DFT results

Task: estimate the r²SCAN result for a Si dangling bond bonded to two O atoms and one Si atom near the interface between SiO₂ and Si(111) (1.4 Å into the amorphous SiO2 from interface 1, total charge 0, reaction: Si• + HCl → Si-Cl + H) (remark: one path at one site in one model; the released atom ends up bonded, not free; the start was held apart, and is no minimum; more than one step, with one saddle converged; the path dips below its start; only H's modes are counted; not checked against measurements).
Answer: zero-point correction to the forward barrier (with hydrogen) -0.153 eV, zero-point correction to the forward barrier (with deuterium) -0.109 eV, zero-point correction to the reverse barrier (with hydrogen) -0.145 eV, zero-point correction to the reverse barrier (with deuterium) -0.102 eV, zero-point correction to the reaction energy (with hydrogen) -0.009 eV and zero-point correction to the reaction energy (with deuterium) -0.006 eV

Task: estimate the r²SCAN result for the arsenic dangling bond with two Ga and one In back-bond neighbors near the interface between Al₂O₃ and In₀.₅Ga₀.₅As(110) (1.0 Å into the In0.5Ga0.5As from interface 1, the upper (110) face of In0.5Ga0.5As against Al2O3, total charge 0, reaction: As• + NH3 → As-NH2 + H) (remark: one path at one site in one model; the released atom ends up bonded, not free; an end point may not be fully relaxed; more than one step, with one saddle converged; the path dips below its start; only H's modes are counted; not checked against measurements).
Answer: zero-point correction to the forward barrier (with hydrogen) -0.228 eV, zero-point correction to the forward barrier (with deuterium) -0.161 eV, zero-point correction to the reverse barrier (with hydrogen) -0.122 eV, zero-point correction to the reverse barrier (with deuterium) -0.086 eV, zero-point correction to the reaction energy (with hydrogen) -0.106 eV and zero-point correction to the reaction energy (with deuterium) -0.075 eV

Task: estimate the r²SCAN result for a regular Si-O bond near the interface of SiO₂ on Si₀.₇₅Ge₀.₂₅(001) strained to Si (0.8 Å into the amorphous SiO2 from interface 1, total charge 0, reaction: Si-O + H2O → Si-OH + H-O) (remark: one path at one site in one model; the bonds that change differ from those named; only H's modes are counted, with one too many at the saddle; not checked against measurements).
Answer: zero-point correction to the forward barrier (with hydrogen) -0.077 eV, zero-point correction to the forward barrier (with deuterium) -0.054 eV, zero-point correction to the reverse barrier (with hydrogen) -0.070 eV, zero-point correction to the reverse barrier (with deuterium) -0.049 eV, zero-point correction to the reaction energy (with hydrogen) -0.007 eV and zero-point correction to the reaction energy (with deuterium) -0.005 eV

Task: estimate the r²SCAN result for a Ge dangling bond back-bonded to three Ge atoms near the HfO₂/Ge(001) interface (0.7 Å into the Ge from interface 2, the lower (001) face of Ge against HfO2, total charge 0, reaction: Ge-H → bare Ge + H in a nearby bond) (remark: one path at one site in one model; only H's modes are counted; not checked against measurements).
Answer: zero-point correction to the forward barrier (with hydrogen) -0.053 eV, zero-point correction to the forward barrier (with deuterium) -0.037 eV, zero-point correction to the reverse barrier (with hydrogen) -0.054 eV, zero-point correction to the reverse barrier (with deuterium) -0.038 eV, zero-point correction to the reaction energy (with hydrogen) 0.002 eV and zero-point correction to the reaction energy (with deuterium) 0.001 eV